Computed values

Within DD-r²SCAN, Cl on O's site next to a vacancy of Al in alpha-Al2O3 (R-3c) (in its lowest form at each charge) (remark: the supercell may bias an open shell's anisotropy; not checked against measurements) is found to have a slope of the formation energy with tensile biaxial strain in the (001) plane (charge -1, Fermi level at the valence band top) of -295 meV/%, a slope of the formation energy with tensile strain under uniaxial stress along [100] (charge -1, Fermi level at the valence band top, minimum over orientations) of -171 meV/% and a slope of the formation energy with tensile strain under uniaxial stress along [100] (charge -1, Fermi level at the valence band top, maximum over orientations) of -36 meV/%.
The N$_{\mathrm{O}}$–Al$_{\mathrm{La}}$ pair in A-lanthanum oxide (in its lowest form at each charge) was studied in hybrid DFT (HSE06) (remark: the supercell may bias an open shell's anisotropy; not checked against measurements), where its slope of the formation energy with tensile biaxial strain in the (001) plane (charge +4, Fermi level at the valence band top) equals -63 meV/%, its slope of the formation energy with tensile strain under uniaxial stress along [100] (charge +4, Fermi level at the valence band top, minimum over orientations) equals -40 meV/% and its slope of the formation energy with tensile strain under uniaxial stress along [100] (charge +4, Fermi level at the valence band top, maximum over orientations) equals 16 meV/%.